First-principles data

[r²SCAN] ordered Zr0.5Ti0.5Si in Pmc2_1, neutral Zr(Ti) center, 32-atom supercell, referenced to the pure elements: formation energy E_f = -0.4 eV
[HSE06@PBE] CdI2-type magnesium bromide, atomically thin sheet, 4 monolayers: computed lowest direct bandgap = 5.758 eV; vs experiment: bulk MgBr2 (P-3m1): band gap = 8.2 eV